scission of surface-bound Ru(C2H5)Cl3 into surface-bound RuCl3 and C2H5 on the Al/Ru termination of RuAl(110)
functional: RPBE//rev-vdW-DF2
remark: further bonds break past the saddle
activation energy from the adsorbed reactant: 0.71 eV

bare rutile TiO2(110), ordered monolayer of the thiol C7H8S (R-SH → RS* + H*, R = benzyl, H* on a surface anion)
functional: optB88-vdW on rev-vdW-DF2 geometries
remark: not checked against measurements; sensitive to the slab's thickness; a small difference, which magnifies errors; at one density or more, not every molecule is bonded to the surface; at one density or more, protons moved, so the layer isn't quite the equation's product
incremental reaction energy per added molecule (3.49 → 5.23 nm⁻², negative if exothermic): -0.5 eV

isolated Bi adatom at the A step of stepped Au(111) (square microfacet)
functional: transition-state theory on PBEsol with r2SCAN+rVV10's prefactor
remark: the same calculation in r2SCAN+rVV10 missed its lab check on barriers
terrace diffusion hop rate per path at 25 °C: 6.9e+09 s⁻¹
terrace diffusion hop rate per path at 100 °C: 2.1e+10 s⁻¹
terrace diffusion hop rate per path at 250 °C: 7.3e+10 s⁻¹

Si2Cl6 adsorbed on Si-terminated IrSi(011) (axes b < a < c) precovered with 5.1 F per nm², 1.57 nm² cell
functional: rev-vdW-DF2
length of the longest Cl-Si bond within the adsorbed species: 2.08 Å
Si–Si bond length in the adsorbate: 2.37 Å